Relaxed structures from a DFT study of interstitial F at the coincidence interface of NiAl(110) with two sheets of graphene

They can include metastable forms and reference structures, such as a clean host or a free molecule. Learned potentials proposed many of the starting structures, and made any amorphous part.

A periodic cell (Al64FNi64), relaxed in r2SCAN+rVV10:
129
Lattice="11.4287 0 0 0 11.4287 0 0 0 11.4287" pbc="T T T"
Ni 11.419 0.006 0.036
Ni 11.42 2.843 0.036
Ni 2.905 2.916 0.007
Ni 2.855 5.722 0.003
Ni 2.855 8.556 0.003
Ni 2.907 11.363 0.006
Al 1.561 1.424 1.198
Al 4.321 1.426 1.444
Al 7.143 1.425 1.426
Al 9.942 1.423 1.425
Al 4.333 4.323 1.418
Al 7.143 4.3 1.416
Al 9.937 4.343 1.382
Al 1.43 7.139 1.438
Al 4.299 7.139 1.421
Al 7.141 7.139 1.411
Al 9.984 7.14 1.418
Al 9.936 9.937 1.383
Al 4.333 9.955 1.417
Al 7.142 9.979 1.417
Al 1.434 4.295 1.455
Al 1.435 9.984 1.455
F 0.946 1.43 2.866
Ni 5.767 2.877 2.865
Ni 8.541 2.881 2.864
Ni 3.042 2.969 2.866
Ni 11.183 3.134 2.865
Ni 2.889 5.733 2.864
Ni 5.737 5.734 2.865
Ni 8.537 5.743 2.864
Ni 11.404 5.75 2.866
Ni 2.89 8.545 2.864
Ni 5.735 8.543 2.865
Ni 8.537 8.537 2.864
Ni 11.406 8.529 2.866
Ni 11.186 11.146 2.863
Ni 3.042 11.31 2.865
Ni 5.766 11.403 2.866
Ni 8.54 11.396 2.865
Al 4.321 1.426 4.286
Al 7.143 1.425 4.303
Al 9.941 1.424 4.305
Al 1.435 4.295 4.275
Al 4.333 4.324 4.312
Al 7.143 4.3 4.313
Al 9.936 4.342 4.347
Al 1.431 7.139 4.292
Al 4.299 7.139 4.308
Al 7.142 7.14 4.318
Al 9.983 7.14 4.311
Al 9.937 9.938 4.345
Al 1.435 9.984 4.275
Al 4.332 9.954 4.313
Al 7.142 9.978 4.312
Al 1.564 1.425 4.533
Ni 11.419 0.007 5.693
Ni 11.419 2.842 5.694
Ni 2.906 2.919 5.723
Ni 5.722 2.859 5.738
Ni 0.006 5.718 5.732
Ni 2.855 5.724 5.727
Ni 0.006 8.562 5.731
Ni 2.855 8.554 5.727
Ni 2.907 11.36 5.723
Ni 5.72 11.42 5.737
Ni 8.545 2.857 5.752
Ni 5.726 5.726 5.752
Ni 8.558 5.728 5.765
Ni 5.726 8.552 5.752
Ni 8.558 8.552 5.765
Ni 8.544 11.422 5.753
Al 4.28 1.425 7.146
Al 10.004 1.425 7.148
Al 1.425 4.277 7.144
Al 1.426 10.002 7.143
Al 1.439 1.425 7.179
Al 7.136 1.425 7.162
Al 4.294 4.298 7.163
Al 7.141 4.284 7.168
Al 10.006 4.278 7.155
Al 1.427 7.139 7.153
Al 4.277 7.139 7.16
Al 7.144 7.139 7.177
Al 10.012 7.14 7.162
Al 4.294 9.98 7.163
Al 7.139 9.995 7.167
Al 10.006 10.001 7.155
Ni 5.706 0.001 8.579
Ni 8.574 -0.001 8.579
Ni 0.001 2.851 8.579
Ni 2.864 2.865 8.578
Ni 5.707 2.85 8.579
Ni 8.575 2.85 8.579
Ni 0.009 5.704 8.579
Ni 2.845 5.711 8.579
Ni 5.709 5.716 8.579
Ni 8.586 5.705 8.579
Ni 0.01 8.576 8.579
Ni 2.845 8.568 8.579
Ni 5.708 8.562 8.579
Ni 8.586 8.574 8.579
Ni 0.001 11.427 8.579
Ni 2.865 11.414 8.579
Al 1.439 1.425 9.979
Al 4.28 1.425 10.011
Al 7.136 1.425 9.996
Al 10.004 1.425 10.01
Al 1.426 4.277 10.015
Al 4.294 4.298 9.995
Al 7.14 4.284 9.991
Al 10.006 4.278 10.003
Al 1.429 7.139 10.005
Al 4.277 7.139 9.999
Al 7.143 7.139 9.981
Al 10.012 7.14 9.996
Al 1.426 10.002 10.015
Al 4.294 9.981 9.995
Al 7.139 9.995 9.99
Al 10.006 10 10.003
Ni 5.721 2.858 11.42
Ni 8.546 2.857 11.406
Ni 0.007 5.718 11.425
Ni 5.725 5.725 11.406
Ni 8.558 5.728 11.393
Ni 0.007 8.562 11.426
Ni 5.725 8.553 11.406
Ni 8.558 8.551 11.394
Ni 5.721 11.421 11.421
Ni 8.543 11.421 11.404

A periodic cell (Al64FNi64), relaxed in r2SCAN+rVV10:
129
Lattice="11.4287 0 0 0 11.4287 0 0 0 11.4287" pbc="T T T"
Ni 0.002 2.883 0.025
Ni 2.89 2.856 0.021
Ni 8.543 2.856 0.02
Ni 0.003 5.741 0.028
Ni 2.901 5.727 0.007
Ni 8.531 5.727 0.007
Ni 0.002 8.535 0.028
Ni 2.901 8.55 0.007
Ni 8.53 8.55 0.007
Ni 0.002 11.394 0.025
Ni 2.889 11.421 0.019
Ni 8.543 11.421 0.021
Al 1.438 1.424 1.422
Al 4.299 1.424 1.428
Al 7.133 1.424 1.428
Al 9.993 1.425 1.421
Al 1.45 4.299 1.422
Al 4.305 4.283 1.425
Al 7.127 4.284 1.425
Al 9.982 4.299 1.422
Al 1.455 7.138 1.423
Al 4.315 7.139 1.421
Al 7.117 7.138 1.421
Al 9.977 7.138 1.422
Al 1.45 9.978 1.422
Al 4.304 9.994 1.425
Al 7.127 9.994 1.424
Al 9.982 9.978 1.421
Ni 0.001 2.876 2.799
Ni 2.874 2.856 2.843
Ni 8.557 2.857 2.844
Ni 0.002 5.734 2.829
Ni 2.889 5.725 2.839
Ni 8.543 5.725 2.839
Ni 0.001 8.544 2.828
Ni 2.888 8.553 2.839
Ni 8.543 8.552 2.839
Ni 0.001 11.401 2.799
Ni 2.874 11.42 2.844
Ni 8.557 11.42 2.843
Ni 5.716 2.849 2.857
Ni 5.716 5.716 2.856
Ni 5.716 8.562 2.856
Ni 5.715 11.427 2.857
Al 1.421 1.424 4.244
Al 10.01 1.424 4.244
Al 1.45 4.322 4.231
Al 9.982 4.324 4.232
Al 1.449 9.955 4.232
Al 9.981 9.954 4.231
Al 4.284 1.423 4.284
Al 7.148 1.424 4.284
Al 4.3 4.297 4.27
Al 7.132 4.298 4.27
Al 1.445 7.139 4.264
Al 4.296 7.139 4.287
Al 7.135 7.139 4.287
Al 9.987 7.139 4.265
Al 4.299 9.98 4.271
Al 7.132 9.98 4.27
Ni 0.001 2.972 5.522
Ni 11.427 11.305 5.521
Ni 2.861 2.914 5.657
Ni 5.716 2.864 5.699
Ni 8.572 2.917 5.658
Ni 0.003 5.734 5.674
Ni 2.864 5.722 5.709
Ni 5.715 5.71 5.719
Ni 8.568 5.723 5.71
Ni 0.002 8.544 5.674
Ni 2.862 8.556 5.709
Ni 5.715 8.568 5.719
Ni 8.569 8.554 5.71
Ni 2.857 11.364 5.66
Ni 5.716 11.413 5.699
Ni 8.573 11.361 5.659
Al 1.669 1.429 7.006
Al 9.762 1.425 7.003
Al 4.317 1.425 7.125
Al 7.115 1.424 7.125
Al 1.411 4.293 7.13
Al 4.28 4.276 7.138
Al 7.152 4.276 7.138
Al 10.022 4.293 7.129
Al 1.428 7.139 7.134
Al 4.29 7.138 7.136
Al 7.141 7.139 7.137
Al 10.004 7.139 7.134
Al 1.41 9.983 7.131
Al 4.28 10.001 7.138
Al 7.151 10.001 7.139
Al 10.02 9.984 7.13
F 0 1.416 7.615
Ni 2.83 0.006 8.573
Ni 8.6 0.007 8.574
Ni 2.831 2.844 8.575
Ni 8.603 2.842 8.575
Ni 5.715 2.851 8.564
Ni 0.001 5.749 8.588
Ni 2.868 5.716 8.557
Ni 5.716 5.703 8.555
Ni 8.565 5.715 8.558
Ni 0 8.529 8.59
Ni 2.869 8.56 8.557
Ni 5.716 8.573 8.555
Ni 8.563 8.561 8.557
Ni 5.715 11.427 8.563
Ni 0.004 3.131 8.809
Ni 0.002 11.143 8.813
Al 4.285 1.424 9.99
Al 7.146 1.424 9.99
Al 4.292 4.278 9.988
Al 7.14 4.278 9.988
Al 1.448 7.138 10.009
Al 4.299 7.138 9.981
Al 7.133 7.138 9.981
Al 9.984 7.138 10.01
Al 4.292 9.999 9.987
Al 7.14 10 9.987
Al 1.44 1.425 10.052
Al 9.991 1.424 10.053
Al 1.484 4.341 10.058
Al 9.95 4.34 10.057
Al 1.484 9.935 10.057
Al 9.947 9.936 10.058
Ni 5.715 -0.001 11.418
Ni 5.716 2.85 11.419
Ni 5.716 5.704 11.407
Ni 5.716 8.572 11.407

A periodic cell (Al64FNi64), relaxed in r2SCAN+rVV10:
129
Lattice="11.4287 0 0 0 11.4287 0 0 0 11.4287" pbc="T T T"
Ni 0.018 0.007 0.005
Ni 5.701 0.007 0.005
Ni 8.574 0.025 0.05
Ni 0.032 2.875 0.009
Ni 5.688 2.874 0.009
Ni 8.575 2.883 0.021
Ni 0.032 5.702 0.009
Ni 5.687 5.702 0.009
Ni 8.574 5.693 0.02
Ni 0.018 8.57 0.004
Ni 5.701 8.57 0.005
Ni 8.575 8.552 0.049
Al 1.448 1.433 1.424
Al 4.271 1.433 1.423
Al 7.126 1.449 1.427
Al 10.022 1.449 1.427
Al 1.458 4.289 1.427
Al 4.261 4.288 1.427
Al 7.12 4.288 1.425
Al 10.027 4.289 1.426
Al 1.448 7.143 1.423
Al 4.27 7.143 1.423
Al 7.126 7.128 1.426
Al 10.021 7.128 1.426
Al 1.443 10.003 1.42
Al 4.276 10.003 1.42
Al 7.137 10.003 1.427
Al 10.011 10.002 1.427
Ni 0.033 0.006 2.827
Ni 5.686 0.006 2.829
Ni 8.573 0.031 2.824
Ni 0.045 2.876 2.841
Ni 5.674 2.877 2.841
Ni 8.574 2.892 2.821
Ni 0.044 5.7 2.841
Ni 5.674 5.7 2.841
Ni 8.573 5.686 2.82
Ni 8.574 8.544 2.824
Ni 0.033 8.571 2.828
Ni 5.685 8.571 2.827
Ni 2.86 -0.001 2.858
Ni 2.859 2.855 2.869
Ni 2.86 5.723 2.869
Ni 2.859 8.576 2.858
Al 7.091 1.492 4.22
Al 10.056 1.49 4.219
Al 7.091 7.086 4.219
Al 10.054 7.087 4.22
Al 7.134 10.002 4.226
Al 10.013 10.003 4.225
Al 1.436 1.427 4.29
Al 4.283 1.428 4.289
Al 1.442 4.289 4.295
Al 4.276 4.289 4.295
Al 7.127 4.289 4.267
Al 10.02 4.289 4.266
Al 1.435 7.149 4.289
Al 4.283 7.149 4.289
Al 1.429 10.002 4.287
Al 4.29 10.003 4.287
Ni 8.573 0.283 5.466
Ni 8.571 8.295 5.468
Ni 2.86 0 5.713
Ni 0.012 2.866 5.719
Ni 2.859 2.853 5.721
Ni 5.706 2.867 5.719
Ni 8.575 2.898 5.686
Ni 0.011 5.712 5.719
Ni 2.859 5.724 5.722
Ni 5.707 5.711 5.72
Ni 8.575 5.678 5.688
Ni 2.86 8.576 5.713
Ni 5.744 8.584 5.702
Ni 11.401 8.585 5.703
Ni 5.745 11.421 5.703
Ni 11.404 11.419 5.702
F 8.575 10.006 6.661
Al 1.424 1.426 7.138
Al 4.295 1.426 7.138
Al 7.165 1.444 7.146
Al 9.984 1.443 7.147
Al 1.434 4.288 7.14
Al 4.285 4.288 7.141
Al 7.147 4.288 7.143
Al 10 4.288 7.142
Al 7.164 7.133 7.147
Al 9.982 7.133 7.148
Al 1.424 7.151 7.138
Al 4.295 7.151 7.138
Al 1.46 10.003 7.152
Al 4.259 10.002 7.152
Al 6.906 10 7.271
Al 10.242 10.004 7.275
Ni 2.859 0.014 8.577
Ni 0.003 0.067 8.619
Ni 5.718 0.064 8.617
Ni 0.006 2.873 8.566
Ni 2.86 2.859 8.557
Ni 5.713 2.871 8.567
Ni 8.573 2.883 8.602
Ni 0.007 5.703 8.567
Ni 2.86 5.716 8.557
Ni 5.712 5.705 8.567
Ni 8.572 5.694 8.602
Ni 0.003 8.51 8.618
Ni 5.715 8.513 8.62
Ni 2.859 8.563 8.578
Ni 8.576 0.121 8.755
Ni 8.574 8.455 8.755
Al 1.444 1.448 10.007
Al 4.276 1.447 10.006
Al 7.127 1.472 10.045
Al 10.022 1.474 10.046
Al 1.44 4.288 9.989
Al 4.279 4.288 9.989
Al 7.13 4.288 10.012
Al 10.017 4.288 10.012
Al 1.443 7.129 10.006
Al 4.275 7.129 10.007
Al 7.125 7.104 10.046
Al 10.022 7.103 10.045
Al 1.427 10.003 9.992
Al 4.291 10.003 9.993
Al 7.154 10.003 10.033
Al 9.994 10.003 10.033
Ni 2.86 0 11.419
Ni 2.859 2.865 11.421
Ni 2.859 5.711 11.421
Ni 2.859 8.578 11.419

A periodic cell (Al64FNi64), relaxed in r2SCAN+rVV10:
129
Lattice="11.4287 0 0 0 11.4287 0 0 0 11.4287" pbc="T T T"
Ni 2.869 2.841 0.002
Ni 8.562 2.841 0.001
Ni 0.001 2.872 0.033
Ni 0.002 5.738 0.026
Ni 2.9 5.718 0.012
Ni 8.531 5.717 0.011
Ni 0.001 8.539 0.019
Ni 2.888 8.55 0.01
Ni 5.715 8.567 -0.001
Ni 8.542 8.551 0.01
Ni 0.002 11.387 0.017
Ni 2.863 11.422 0.007
Ni 8.568 11.423 0.008
Al 1.427 1.417 1.423
Al 4.29 1.42 1.423
Al 7.141 1.42 1.423
Al 10.004 1.419 1.423
Al 1.447 4.292 1.423
Al 4.299 4.265 1.424
Al 7.132 4.265 1.423
Al 9.983 4.292 1.423
Al 1.454 7.135 1.424
Al 4.314 7.133 1.423
Al 7.116 7.132 1.423
Al 9.976 7.134 1.423
Al 1.444 9.977 1.423
Al 4.296 9.998 1.423
Al 7.134 9.999 1.423
Al 9.986 9.977 1.422
Ni 2.868 2.841 2.845
Ni 8.562 2.841 2.846
Ni 0.001 2.872 2.814
Ni 0.001 5.739 2.821
Ni 2.9 5.718 2.835
Ni 8.53 5.718 2.834
Ni 0 8.54 2.826
Ni 2.887 8.551 2.836
Ni 5.715 8.568 2.846
Ni 8.542 8.55 2.836
Ni 0.001 11.387 2.829
Ni 2.862 11.422 2.838
Ni 8.567 11.422 2.838
Ni 5.715 0.002 2.851
Ni 5.716 2.838 2.858
Ni 5.715 5.691 2.857
Al 1.482 4.338 4.22
Al 9.947 4.34 4.221
Al 1.448 9.943 4.237
Al 9.98 9.942 4.236
Al 1.41 1.414 4.267
Al 4.28 1.421 4.285
Al 7.15 1.422 4.285
Al 10.02 1.414 4.268
Al 4.291 4.271 4.284
Al 7.139 4.271 4.284
Al 1.449 7.134 4.261
Al 4.303 7.137 4.279
Al 7.126 7.137 4.278
Al 9.982 7.134 4.262
Al 4.299 9.982 4.264
Al 7.131 9.981 4.264
Ni -0.001 3.096 5.434
Ni 11.426 11.231 5.587
Ni 2.856 11.372 5.645
Ni 8.572 11.369 5.643
Ni 5.715 2.846 5.71
Ni 2.832 2.856 5.718
Ni 8.6 2.858 5.718
Ni 0.003 5.738 5.678
Ni 2.887 5.73 5.706
Ni 5.715 5.702 5.712
Ni 8.541 5.733 5.705
Ni 0.002 8.51 5.686
Ni 2.872 8.556 5.705
Ni 5.714 8.57 5.713
Ni 8.557 8.555 5.705
Ni 5.715 11.411 5.697
Al 1.674 1.291 7.14
Al 9.756 1.287 7.135
Al 4.317 1.409 7.137
Al 7.113 1.408 7.138
F 0 1.879 7.137
Al 1.439 4.332 7.138
Al 4.284 4.273 7.137
Al 7.146 4.273 7.137
Al 9.993 4.333 7.136
Al 1.439 7.134 7.138
Al 4.298 7.14 7.137
Al 7.132 7.14 7.138
Al 9.992 7.133 7.137
Al 1.42 9.957 7.138
Al 4.282 9.996 7.137
Al 7.148 9.997 7.138
Al 10.009 9.957 7.138
Ni 5.714 2.847 8.564
Ni 2.832 2.858 8.557
Ni 8.6 2.856 8.556
Ni 0 5.738 8.596
Ni 2.888 5.732 8.569
Ni 5.716 5.701 8.563
Ni 8.544 5.73 8.569
Ni -0.001 8.511 8.59
Ni 2.874 8.555 8.57
Ni 5.716 8.569 8.562
Ni 8.557 8.556 8.57
Ni 2.858 11.369 8.63
Ni 5.715 11.411 8.578
Ni 8.572 11.373 8.631
Ni 0.001 11.231 8.688
Ni 0.005 3.095 8.84
Al 1.411 1.415 10.007
Al 4.28 1.422 9.99
Al 7.15 1.422 9.99
Al 10.02 1.415 10.007
Al 4.292 4.271 9.992
Al 7.139 4.27 9.991
Al 1.449 7.134 10.013
Al 4.304 7.137 9.996
Al 7.127 7.136 9.996
Al 9.981 7.133 10.014
Al 1.449 9.942 10.037
Al 9.98 9.943 10.038
Al 4.299 9.981 10.011
Al 7.131 9.982 10.011
Al 1.483 4.34 10.055
Al 9.949 4.338 10.054
Ni 5.715 0.003 11.423
Ni 5.716 2.839 11.417
Ni 5.715 5.691 11.417

A periodic cell (Al54C80FNi54), relaxed in r2SCAN+rVV10 with the first 58 atoms held:
189
Lattice="8.5725 0 0 0 12.1234 0 -4.1205 0 20.717" pbc="T T T"
C -2.242 1.199 15.523
C -0.816 1.199 15.523
C 2.044 1.199 15.521
C 3.47 1.199 15.521
C -2.959 2.412 15.52
C -0.099 2.412 15.523
C 1.327 2.412 15.523
C 4.187 2.412 15.52
C -2.242 3.624 15.518
C -0.817 3.624 15.521
C 2.045 3.624 15.52
C 3.47 3.624 15.517
C -2.959 4.836 15.518
C -0.098 4.836 15.52
C 1.327 4.836 15.518
C 4.188 4.836 15.517
C -2.242 6.049 15.521
C -0.816 6.049 15.519
C 2.044 6.049 15.517
C 3.47 6.049 15.518
C -2.959 7.262 15.518
C -0.098 7.261 15.52
C 1.327 7.261 15.518
C 4.188 7.262 15.517
C -2.242 8.473 15.518
C -0.817 8.473 15.521
C 2.045 8.473 15.52
C 3.47 8.473 15.517
C -2.959 9.685 15.52
C -0.099 9.686 15.523
C 1.327 9.686 15.523
C 4.187 9.686 15.52
C -2.242 10.898 15.523
C -0.816 10.898 15.523
C 2.044 10.899 15.521
C 3.47 10.899 15.521
C -2.96 12.11 15.522
C -0.098 12.11 15.523
C 1.327 12.11 15.521
C 4.188 12.11 15.52
Al -2.02 2.006 19.077
Al 0.838 2.009 19.075
Al 3.696 2.007 19.075
Al -2.019 6.049 19.073
Al 0.839 6.049 19.079
Al 3.695 6.049 19.073
Al -2.02 10.091 19.077
Al 0.838 10.088 19.075
Al 3.696 10.09 19.075
Ni -3.449 4.03 19.255
Ni -0.593 4.028 19.253
Ni 2.267 4.027 19.254
Ni -3.449 8.068 19.255
Ni -0.593 8.07 19.253
Ni 2.267 8.07 19.254
Ni -3.45 12.11 19.255
Ni -0.588 12.11 19.254
Ni 2.263 12.11 19.255
Al 2.099 4.029 0.448
Al 4.96 4.03 0.448
Al 7.817 4.028 0.448
Al 2.1 8.07 0.447
Al 4.958 8.068 0.447
Al 7.816 8.07 0.447
Al 2.103 12.111 0.446
Al 4.958 12.111 0.448
Al 7.814 12.11 0.445
Ni 0.672 2.006 0.471
Ni 3.53 2.01 0.467
Ni 6.388 2.008 0.47
Ni 0.671 6.049 0.469
Ni 3.528 6.048 0.469
Ni 6.39 6.049 0.47
Ni 0.673 10.09 0.468
Ni 3.53 10.09 0.47
Ni 6.386 10.089 0.468
Al 2.101 2.011 2.476
Al 4.962 2.011 2.474
Al 7.816 2.009 2.478
Ni 0.669 4.027 2.466
Ni 3.527 4.033 2.459
Ni 6.395 4.031 2.464
Al 2.093 6.05 2.476
Al 4.962 6.051 2.476
Al 7.82 6.052 2.48
Ni 0.671 8.077 2.459
Ni 3.526 8.067 2.457
Ni 6.392 8.072 2.459
Al 2.103 10.092 2.475
Al 4.957 10.089 2.475
Al 7.817 10.093 2.475
Ni 0.672 12.114 2.451
Ni 3.531 12.114 2.461
Ni 6.388 12.109 2.455
Ni 0.668 2.012 4.503
Ni 3.536 2.013 4.49
Ni 6.393 2.013 4.504
Al -0.753 4.032 4.507
Al 2.092 4.029 4.496
Al 4.971 4.033 4.48
Ni 3.519 6.047 4.484
Ni 0.667 6.05 4.516
Ni 6.401 6.056 4.505
Al -0.751 8.075 4.495
Al 2.098 8.072 4.488
Al 4.957 8.072 4.475
Ni 0.676 10.1 4.494
Ni 3.53 10.092 4.506
Ni 6.387 10.096 4.497
Al -0.755 12.11 4.482
Al 2.103 12.114 4.481
Al 4.96 12.113 4.483
Al -0.757 1.988 6.513
Al 2.117 2.002 6.493
Al 4.959 2.003 6.499
Ni 3.554 4.021 6.467
Ni 6.393 4.041 6.537
Al -0.756 6.049 6.543
Al 2.113 6.046 6.516
Al 4.933 6.056 6.473
Ni 0.678 8.055 6.515
Ni 3.534 8.078 6.489
Ni 6.375 8.072 6.484
Al -0.752 10.091 6.508
Al 2.097 10.086 6.512
Al 4.961 10.09 6.513
Ni 0.682 12.109 6.487
Ni 3.531 12.102 6.495
Ni 6.384 12.106 6.493
Ni 0.662 4.025 6.558
Ni 0.715 1.985 8.398
Ni 3.546 1.969 8.418
Ni 6.352 1.971 8.42
Ni 3.546 6.044 8.429
Ni 0.748 6.121 8.438
Ni 6.251 6.09 8.368
Ni 0.674 10.093 8.427
Ni 3.525 10.094 8.425
Ni 6.39 10.1 8.424
Al -0.788 3.895 8.606
Al 2.176 3.993 8.553
Al 4.94 4.003 8.618
Al -0.777 8.104 8.569
Al 2.123 8.085 8.617
Al 4.944 8.098 8.628
Al -0.749 12.113 8.606
Al 2.103 12.097 8.619
Al 4.958 12.087 8.619
F -0.313 4.964 9.882
C -1.553 0.01 12.178
C 1.308 0.01 12.173
C 2.733 0.01 12.17
C 5.594 0.01 12.175
C -0.834 1.222 12.208
C 0.589 1.222 12.203
C 3.451 1.223 12.191
C 4.876 1.223 12.196
C -1.553 2.435 12.247
C 1.308 2.435 12.236
C 2.732 2.434 12.223
C 5.594 2.434 12.233
C 3.451 3.646 12.245
C 3.452 6.071 12.247
C -1.553 7.282 12.249
C 1.308 7.282 12.242
C 2.733 7.283 12.226
C 5.594 7.282 12.233
C -0.835 8.495 12.207
C 0.59 8.495 12.207
C 3.451 8.495 12.194
C 4.876 8.495 12.194
C -1.554 9.708 12.177
C 1.309 9.708 12.176
C 2.733 9.708 12.174
C 5.595 9.708 12.176
C -0.835 10.92 12.169
C 0.59 10.92 12.166
C 3.451 10.92 12.164
C 4.876 10.92 12.166
C -0.836 3.646 12.301
C 0.589 3.646 12.288
C 4.876 3.646 12.251
C -1.554 4.859 12.317
C 1.308 4.859 12.292
C 2.732 4.859 12.261
C 5.596 4.859 12.279
C -0.835 6.071 12.307
C 0.589 6.071 12.295
C 4.876 6.071 12.255

A periodic cell (Al54C80FNi54), relaxed in r2SCAN+rVV10 with the first 58 atoms held:
189
Lattice="8.5725 0 0 0 12.1234 0 -4.1205 0 20.717" pbc="T T T"
C -2.242 1.199 15.523
C -0.816 1.199 15.523
C 2.044 1.199 15.521
C 3.47 1.199 15.521
C -2.959 2.412 15.52
C -0.099 2.412 15.523
C 1.327 2.412 15.523
C 4.187 2.412 15.52
C -2.242 3.624 15.518
C -0.817 3.624 15.521
C 2.045 3.624 15.52
C 3.47 3.624 15.517
C -2.959 4.836 15.518
C -0.098 4.836 15.52
C 1.327 4.836 15.518
C 4.188 4.836 15.517
C -2.242 6.049 15.521
C -0.816 6.049 15.519
C 2.044 6.049 15.517
C 3.47 6.049 15.518
C -2.959 7.262 15.518
C -0.098 7.261 15.52
C 1.327 7.261 15.518
C 4.188 7.262 15.517
C -2.242 8.473 15.518
C -0.817 8.473 15.521
C 2.045 8.473 15.52
C 3.47 8.473 15.517
C -2.959 9.685 15.52
C -0.099 9.686 15.523
C 1.327 9.686 15.523
C 4.187 9.686 15.52
C -2.242 10.898 15.523
C -0.816 10.898 15.523
C 2.044 10.899 15.521
C 3.47 10.899 15.521
C -2.96 12.11 15.522
C -0.098 12.11 15.523
C 1.327 12.11 15.521
C 4.188 12.11 15.52
Al -2.02 2.006 19.077
Al 0.838 2.009 19.075
Al 3.696 2.007 19.075
Al -2.019 6.049 19.073
Al 0.839 6.049 19.079
Al 3.695 6.049 19.073
Al -2.02 10.091 19.077
Al 0.838 10.088 19.075
Al 3.696 10.09 19.075
Ni -3.449 4.03 19.255
Ni -0.593 4.028 19.253
Ni 2.267 4.027 19.254
Ni -3.449 8.068 19.255
Ni -0.593 8.07 19.253
Ni 2.267 8.07 19.254
Ni -3.45 12.11 19.255
Ni -0.588 12.11 19.254
Ni 2.263 12.11 19.255
Al 2.1 4.03 0.446
Al 4.957 4.03 0.445
Al 7.816 4.029 0.446
Al 4.958 8.07 0.449
Al 7.815 8.07 0.449
Al 2.101 12.11 0.447
Al 4.958 12.111 0.449
Al 7.815 12.111 0.447
Ni 0.672 2.008 0.468
Ni 3.529 2.008 0.468
Ni 6.386 2.009 0.468
Ni 6.387 6.049 0.47
Ni 0.671 6.051 0.469
Ni 3.529 6.051 0.469
Al 2.1 8.071 0.45
Ni 0.67 10.091 0.471
Ni 3.531 10.09 0.471
Ni 6.386 10.09 0.47
Al 2.1 2.009 2.473
Al 4.956 2.011 2.474
Al 7.817 2.011 2.474
Ni 0.672 4.03 2.456
Ni 3.528 4.031 2.456
Ni 6.386 4.032 2.454
Al 2.1 6.053 2.475
Al 4.957 6.052 2.479
Al 7.816 6.052 2.479
Ni 0.667 8.073 2.465
Ni 3.533 8.073 2.465
Ni 6.386 8.07 2.465
Al 2.1 10.092 2.477
Al 4.96 10.092 2.48
Al 7.813 10.092 2.48
Ni 0.67 12.112 2.458
Ni 3.53 12.112 2.458
Ni 6.387 12.118 2.46
Ni 0.673 2.011 4.499
Ni 3.527 2.011 4.499
Ni 6.386 2.015 4.494
Al -0.755 4.032 4.48
Al 2.1 4.033 4.481
Al 4.955 4.031 4.48
Ni 0.676 6.055 4.505
Ni 3.525 6.055 4.505
Ni 6.386 6.053 4.505
Al -0.762 8.073 4.502
Al 2.1 8.074 4.485
Al 4.962 8.073 4.502
Ni 0.669 10.092 4.505
Ni 3.53 10.092 4.505
Ni 6.386 10.093 4.511
Al -0.758 12.115 4.487
Al 2.1 12.113 4.479
Al 4.958 12.115 4.487
Ni 6.386 -0.001 6.491
Al -0.755 2.011 6.512
Al 2.1 2.013 6.508
Al 4.955 2.011 6.511
Ni 0.675 4.03 6.49
Ni 3.524 4.03 6.491
Ni 6.386 4.016 6.47
Al -0.749 6.048 6.505
Al 4.949 6.048 6.506
Al 2.099 6.05 6.519
Ni 0.687 8.075 6.503
Ni 3.512 8.075 6.503
Al -0.752 10.094 6.516
Al 2.1 10.1 6.508
Al 4.952 10.094 6.516
Ni 0.678 12.118 6.489
Ni 3.521 12.119 6.488
Ni 6.386 8.069 6.559
Ni 0.685 2.019 8.424
Ni 3.515 2.019 8.424
Ni 6.386 2.019 8.42
Ni 6.387 5.962 8.364
Ni 0.669 6.052 8.433
Ni 3.529 6.052 8.433
Ni 0.682 10.095 8.422
Ni 3.516 10.095 8.421
Ni 6.386 10.23 8.389
Al -0.736 0.027 8.609
Al 4.935 0.026 8.61
Al -0.748 4.016 8.611
Al 2.099 4.037 8.614
Al 4.948 4.017 8.611
Al -0.739 8.06 8.622
Al 4.935 8.059 8.621
Al 2.1 12.12 8.621
Al 2.1 8.074 8.65
F 6.38 8.342 9.816
C -0.827 1.185 12.175
C 0.597 1.185 12.172
C 3.46 1.185 12.172
C 4.884 1.185 12.175
C -1.546 2.397 12.169
C 1.316 2.397 12.167
C 2.741 2.397 12.167
C 5.603 2.397 12.169
C -0.827 3.61 12.178
C 0.598 3.61 12.177
C 3.459 3.61 12.177
C 4.884 3.61 12.178
C -1.546 4.822 12.21
C 1.316 4.822 12.197
C 2.741 4.822 12.196
C 5.603 4.822 12.21
C -0.827 6.035 12.249
C 0.598 6.034 12.231
C 3.46 6.035 12.229
C 4.884 6.035 12.245
C 2.741 7.246 12.248
C 1.317 9.672 12.246
C 2.74 9.672 12.244
C -0.827 10.882 12.233
C 0.598 10.883 12.222
C 3.459 10.883 12.22
C 4.884 10.882 12.23
C -1.545 12.096 12.199
C 1.316 12.095 12.189
C 2.741 12.095 12.188
C 5.602 12.096 12.198
C -1.545 7.245 12.299
C 1.316 7.246 12.251
C 5.603 7.245 12.295
C -0.826 8.459 12.299
C 0.597 8.459 12.268
C 3.46 8.459 12.264
C 4.884 8.459 12.291
C -1.545 9.671 12.282
C 5.603 9.671 12.278
